Simulation summary

| Formula | System | Method | Remark | Result |
|---|---|---|---|---|
| HexSH adsorbed on bare θ-TaN(0001), ending in Ta | coverage 1.12 per nm², intact | r2SCAN+rVV10 | the surface is metastable, as it has a lower form; at best metastable, as a reacted form is lower in r2SCAN+rVV10 | shortest S_ads–Ta_surf bond distance 2.45 angstrom; largest S-H bond length change upon adsorption 0.035 angstrom; largest S-C bond length change upon adsorption 0.032 angstrom |
| C2H5SH(ads) on clean Ta(110) | non-dissociative adsorption, θ = 0.81 nm⁻² | rev-vdW-DF2 | at best metastable, as a reacted form is lower in r2SCAN+rVV10 | shortest S_ads–Ta_surf bond distance 2.51 angstrom |